Calculated properties

| compound | space group | case | theory | remark | result |
|---|---|---|---|---|---|
| rhombohedral Cl<sub>2</sub>Sr<sub>2</sub>Te | R-3m | - | rev-vdW-DF2 | - | bulk modulus 19 GPa |
| tetragonal Ac<sub>2</sub>HfN<sub>2</sub>Se<sub>2</sub> | I4/mmm | - | DFT-r2SCAN | - | volume 21.4 Å³ per atom |
| rhombohedral AgGa<sub>3</sub>Zr<sub>2</sub> | R-3m | - | PET-OMat-S (machine-learned potential) | - | volume 17.9 Å³ per atom |
| triclinic Ag<sub>2</sub>BeSSiTe<sub>3</sub> | P1 | - | MACE-MPA-0 (machine-learned potential) | - | shear modulus (Hill average) 15.58 GPa; Young's modulus (Hill average) 41.84 GPa; Poisson's ratio (Hill average) 0.343; longitudinal speed of sound in a polycrystal 3.510 km/s; transverse speed of sound in a polycrystal 1.716 km/s; elastic Debye temperature 193.2 K |
| monoclinic MnPtSi<sub>2</sub> | P2<sub>1</sub> | - | DFT-PBEsol | - | mean distance from the Pt site to its 13 nearest neighbours 2.707 Å |
| orthorhombic BaGe<sub>2</sub>Ni | Cmcm | cell parameters taken from BaNiSn<sub>2</sub> | vdW-DF3-opt2 | - | density of states within about 0.2 eV of the Fermi level 0.750 states/eV per atom |
| tetragonal AuCd<sub>2</sub>Co<sub>2</sub>RhTa<sub>2</sub> | P-4m2 | +1% equibiaxial strain in (110) | PET-OMat-S (machine-learned potential) | - | energy relative to the unstrained cell 2.512 meV/atom; mean in-plane stress, positive in tension 2.520 GPa |
| triclinic C<sub>12</sub>H<sub>11</sub>Cl<sub>3</sub>CoN<sub>6</sub> | P-1 | P = 1 GPa | r2SCAN+D3(BJ) | - | lowest optical phonon at the zone centre (negative if imaginary) 18.50 cm⁻¹ |
| trigonal CNSi<sub>2</sub>V<sub>4</sub> | P-3m1 | - | RPA@r2SCAN | - | energy of formation -0.64 eV per atom |
| TaFe6Ga | P4/mmm | -1.5% uniaxial strain along [001] | DFT-PBEsol | - | net moment 1.42 μB per atom |
| cubic GaMo<sub>4</sub>Se<sub>4</sub>Te<sub>4</sub> | F-43m | +1.5% equibiaxial strain in (001) | DFT-r2SCAN | - | largest spin moment on one atom 0.235 μB |
| rhombohedral Co<sub>2</sub>O<sub>6</sub>ScTa | R3 | - | HSE12s | doubtful: the cells may be in different spin or electronic states, so their differences needn't come from the stated change | volume 10.5 Å³ per atom |
| tetragonal ordered Hg<sub>0.5</sub>Cd<sub>0.5</sub>Se<sub>0.5</sub>Te<sub>0.5</sub> | P-4m2 | - | DFT-PBEsol | - | volume 31.4 Å³ per atom |
| monoclinic ordered In<sub>0.6</sub>Al<sub>0.4</sub>P<sub>0.2</sub>Sb<sub>0.8</sub> | C2 | (001) plane strained biaxially by +3%, remaining dimensions unchanged | DFT-r2SCAN | - | hole mass (harmonic mean over directions) 0.076 m_e; mean in-plane stress, positive in tension 3.272 GPa |
| orpiment (As<sub>2</sub>S<sub>3</sub>) | - | -2% equibiaxial strain in (010) | PET-OMat-S+D3(BJ) (machine-learned potential) | - | energy relative to the unstrained cell 5.368 meV/atom; mean in-plane stress, positive in tension -2.005 GPa |
| monoclinic BaPd<sub>2</sub>S<sub>4</sub> | P2<sub>1</sub>/m | - | DFT-HSE06 | - | volume 22.4 Å³ per atom |
| orthorhombic Hg<sub>6</sub>Mg<sub>2</sub>Sr | Immm | cell parameters taken from SrMg<sub>2</sub>Zn<sub>6</sub> | DFT-r2SCAN | - | mean distance to the nearest neighbour 2.648 Å; mean distance from the Hg site to its first shell of neighbours 2.765 Å |
| hexagonal AgAl<sub>3</sub>Au<sub>2</sub>Ca<sub>3</sub> | P-62m | - | SG4 | - | volume 21.1 Å³ per atom |
| orthorhombic Al<sub>5</sub>Ni<sub>2</sub>Rh | Imm2 | - | SevenNet-l3i5 (machine-learned potential) | - | volume 13.4 Å³ per atom |
| hexagonal diamond Si | P6<sub>3</sub>/mmc | - | Tersoff (force field) | - | energy relative to the P43212 structure -416.1 meV/atom |
| monoclinic AsS<sub>2</sub>SnY<sub>4</sub> | P2/m | - | DFT-r2SCAN | - | mean distance from the As site to its 6 nearest neighbours 2.895 Å |
| UIrSb | F-43m | - | BEEF-vdW | - | volume 24.1 Å³ per atom |
| cubic LuMn<sub>6</sub>Se<sub>8</sub> | Fm-3m | - | DFT-HSE06 | not the ground state | density of states within about 0.4 eV of the Fermi level 0.134 states/eV per atom; spin polarisation near the Fermi level 86.80 %; largest spin moment on one atom 4.456 μB |
| monoclinic CdFO<sub>2</sub>Sb | P2<sub>1</sub>/m | uniaxially strained by +1% along [010] | HSE06+D3 | - | lattice constant a 5.366 Å; lattice constant b 3.970 Å; lattice constant c 7.414 Å; density 6.055 g/cm³; mean distance to the nearest neighbour 2.054 Å; shortest distance from O to its first shell of neighbours 1.959 Å |
| NbSeTe | P1 | - | rev-vdW-DF2 | - | density 6.885 g/cm³; mean distance to the nearest neighbour 2.664 Å; lattice constant a 7.113 Å; lattice constant b 7.114 Å; lattice constant c 7.448 Å; mean distance from the Nb site to its 8 nearest neighbours 2.894 Å |
| rhombohedral ordered Mg<sub>0.5</sub>Cd<sub>0.5</sub>Cl | R-3m | - | HISS | doubtful: the gap is so narrow that the bands may be crossed or inverted | calculated band gap 0.02 eV |
| rhombohedral RhRu<sub>6</sub> | R-3m | - | r2SCAN+rVV10 | - | energy of formation 0.10 eV per atom |
| Cs2ScBr5 | P4/mmm | on the lattice of Cs2ScCl5 | HSE12s | - | calculated band gap 4.14 eV |
| orthorhombic NiPt<sub>2</sub>Ta | Pmmn | - | DFT-HSE06 | - | lowest optical phonon at the zone centre (negative if imaginary) 92.08 cm⁻¹ |
| CsCl-type InPd | - | +3% equibiaxial strain in (111) | DFT-r2SCAN | - | volume 18.2 Å³ per atom |
| V3FeAl2C2 | P3m1 | -2% biaxial strain in the (0001) plane | SOGGA | - | net moment 0.22 μB per atom |
| monoclinic ClF<sub>5</sub>Rb<sub>3</sub>Rh | Cm | - | r2SCAN+SOC | - | energy of formation -2.43 eV per atom |